Calculated properties

r2SCAN+D4 gives the neutral P_i defect in Ga6PSb5 (#25) (24-atom supercell, referenced to the pure elements) a formation energy of 1.88 eV.
MS1 predicts that the neutral Sn_Pt defect in TaSn2Pt2Se10 (#164) (supercell of 45 atoms) has a density of states within about 0.4 eV of the Fermi level of 0.183 states/eV per atom.
WC gives the Li_Na defect in NaC (#71) (on 1 of 16 sublattice sites) (remark: doubtful: it includes the strain energy of another functional's geometry) a substitution energy of -0.14 eV.
r2SCAN gives the (100) surface of Ba2MgF6 (I4/mmm) (6.0 Å film) a surface energy of 0.68 J/m2.
PBEsol+DMFT predicts that MnSn2 (#140) has a largest lasting moment of a d shell in the paramagnet of 3.001 μB and a largest instantaneous moment of a d shell of 3.287 μB.
HSE12s gives the (10-10) Mg2NiSi surface (#194) (10.6-Å-thick slab) a density of states within about 0.4 eV of the Fermi level of 0.289 states/eV per atom.
HSE06 gives the neutral V_P defect in Sc2Rh5P2 (#123) (36-atom supercell, referenced to the pure elements) (remark: doubtful: it includes the strain energy of another functional's geometry) a formation energy of 4.13 eV.
PET-MAD-S 1.6 (machine-learned potential) gives Hf11WO3 (#2) (pair in the middle configuration) (remark: doubtful: the cell, or its vacuum, may be too small for this result) an interaction energy of the pair (negative for attraction) of 0.012 eV.
PBEsol predicts that the neutral Bi_i defect in Zr8Bi (#139) (27-atom supercell, Zr-rich conditions) has a formation energy of 4.85 eV.
HSE06 gives the neutral V_Ba defect in BaNi2Ga2 (#63) (supercell of 30 atoms) a density of states within about 0.4 eV of the Fermi level of 0.465 states/eV per atom.
PBEsol predicts that the neutral V_La defect (next to 3 Bi and 3 Te) in La8Bi3Te4Se (#166) (supercell of 32 atoms) has a density of states within about 0.4 eV of the Fermi level of 0.485 states/eV per atom.
PBEsol predicts that BaMgS2 (#62) has a computed band gap of 2.19 eV.